Q: What does revTPSS give for SiGe7 (R3) (remark: doubtful: it includes the strain energy of another functional's geometry)?
A: The energy of mixing from Si and Ge in the Ia-3 structure is 11.44 meV/atom.

Task: estimate the Tersoff (force field) result for ordered Si<sub>0.5</sub>Ge<sub>0.5</sub> (Iba2).
Answer: energy of mixing from Si and Ge in the Ia-3 structure 8.933 meV/atom